{"compound": "tetragonal CuC₈H₁₆S₄I", "space_group": "I4", "method": "r2SCAN+rVV10", "ab-plane hole mass [m₀]": 33}
{"compound": "α-BaV₂(P₂O₇)₂", "method": "r2SCAN+U", "occupation n_5p per Ba atom": 6.0, "centre of gravity of the occupied Ba 5p states with respect to the top of the valence band [eV]": -12.14, "occupation n_3d per V atom": 3.0, "centre of gravity of the occupied V 3d states with respect to the top of the valence band [eV]": -2.29, "occupation n_3p per P atom": 1.1, "centre of gravity of the occupied P 3p states with respect to the top of the valence band [eV]": -6.82}
{"compound": "triclinic C₁₁H₁₃NO₃", "space_group": "P1̄", "method": "HSE", "calculated minimum vertical gap between the valence and conduction bands [eV]": 3.97, "calculated band gap in the presence of spin-orbit coupling [eV]": 3.97}
{"compound": "rhombohedral Ba₃Mg₇Al₂", "space_group": "R3̄m", "method": "r²SCAN", "mean Ba Bader volume [Å³]": 32.6, "mean Mg Bader volume [Å³]": 23.4, "mean Al Bader volume [Å³]": 49.5}
{"compound": "VRu2Pt", "space_group": "P4/mmm", "method": "r²SCAN", "L*": 87, "a* (CIELAB colour)": -1, "b*": 0.00, "C*ab": 2}
{"compound": "rhombohedral Sr₃Rh₇Ga₂", "space_group": "R3̄m", "method": "r²SCAN", "shear modulus G [GPa]": 54.3, "E-modulus [GPa]": 142, "Poisson's ratio": 0.31, "crystallographic density Dx [g/cc]": 8.53, "bulk modulus (K) [GPa]": 125, "universal elastic anisotropy index": 0.19}
{"compound": "tetragonal Cs₃HgCl₅", "space_group": "I4/mcm", "method": "r2SCAN+rVV10", "average partial charge on cesium by Bader partitioning [e]": 0.87, "average partial charge on mercury by Bader partitioning [e]": 0.85, "average partial charge on chlorine by Bader partitioning [e]": -0.69}
{"compound": "cubic Hf₂Pd", "space_group": "Fd3̄m", "method": "r²SCAN", "intensity reflection coefficient at 450 nm [%]": 50, "intensity reflection coefficient at 550 nm [%]": 49, "intensity reflection coefficient at 633 nm [%]": 47, "intensity reflection coefficient at 650 nm [%]": 46}